{"compound": "In3Ti5", "space_group": "Cmmm", "system": "Ga_In defect (next to 4 In and 8 Ti), 1 of 12 replaced", "method": "WC", "remark": "doubtful: it includes the strain energy of another functional's geometry", "substitution energy [eV]": -0.39}
{"compound": "Rh3W", "space_group": "P63/mmc", "system": "Pd_Rh defect, 1 of 18 replaced", "method": "DFT-r2SCAN", "substitution energy [eV]": 0.55}
{"compound": "CrB-type ScSi", "system": "Na substituting for Sc, 1 in 14", "method": "SG4", "remark": "doubtful: it includes the strain energy of another functional's geometry", "substitution energy [eV]": 2.72}
{"compound": "MoZr2B6", "space_group": "P6/mmm", "system": "Sc_Zr defect, 1 of 12 replaced", "method": "DFT (LDA)", "remark": "doubtful: it includes the strain energy of another functional's geometry", "substitution energy [eV]": -0.30}
{"compound": "Pd3Fe", "space_group": "C2/m", "system": "Ag_Pd defect (site 3 of 3), 1 of 24 replaced", "method": "DFT-PBEsol", "remark": "doubtful: it relaxed to a cell whose proportions differ from the given one's by over 8%", "substitution energy [eV]": 0.41}
{"compound": "double perovskite strontium aluminum niobate", "system": "Sb_Nb defect, 1 of 4 replaced", "method": "DFT-HSE06", "remark": "doubtful: it includes the strain energy of another functional's geometry", "substitution energy [eV]": 5.18}
{"compound": "Al3AsSb2", "space_group": "Pm", "system": "Si_Al defect (site 4 of 6), 1 of 12 replaced", "method": "DFT-HSE06", "remark": "doubtful: it includes the strain energy of another functional's geometry", "substitution energy [eV]": 1.92}
{"compound": "CuRu3Ti4", "space_group": "Pmmm", "system": "Ta_Ti defect (next to 4 Cu and 4 Ru), 1 of 16 replaced", "method": "BEEF-vdW", "remark": "doubtful: it includes the strain energy of another functional's geometry", "substitution energy [eV]": 0.52}
{"compound": "BeZnGe2N4", "space_group": "I-4", "system": "Pb substituting for Ge (site 2 of 2), 1 in 10", "method": "DFT-HSE06", "remark": "doubtful: it includes the strain energy of another functional's geometry", "substitution energy [eV]": 3.48}
{"compound": "AgBa2O3", "space_group": "Immm", "system": "Sb_Ag defect, 1 of 5 replaced", "method": "DFT-r2SCAN", "substitution energy [eV]": -1.83}
{"compound": "In7P3As3Sb", "space_group": "Imm2", "system": "Te_P defect (site 2 of 3), 1 of 6 replaced", "method": "SCAN+rVV10", "remark": "doubtful: it includes the strain energy of another functional's geometry", "substitution energy [eV]": 0.72}
{"compound": "Al2GaInSb4", "space_group": "P-42m", "system": "Sn_In defect, 1 of 6 replaced", "method": "SOGGA11", "remark": "doubtful: it includes the strain energy of another functional's geometry", "substitution energy [eV]": 0.08}
{"compound": "Ga8TeSe4S3", "space_group": "P3m1", "system": "Pb substituting for Ga (site 1 of 8), 1 in 24", "method": "DFT (LDA)", "remark": "doubtful: it includes the strain energy of another functional's geometry", "substitution energy [eV]": 1.56}
{"compound": "Sc3In2Al3N8", "space_group": "P2/m", "system": "Sn substituting for Al (site 1 of 2), 1 in 6", "method": "DFT-HSE06", "remark": "doubtful: it includes the strain energy of another functional's geometry", "substitution energy [eV]": 4.91}
{"compound": "Sb2Se3", "space_group": "P21/m", "system": "P substituting for Se (site 3 of 3), 1 in 24", "method": "r2SCAN-L", "remark": "doubtful: it includes the strain energy of another functional's geometry", "substitution energy [eV]": 1.00}
{"compound": "ZrYGe", "space_group": "I4/mmm", "system": "Al_Ge defect, 1 of 10 replaced", "method": "DFT-r2SCAN", "substitution energy [eV]": 1.51}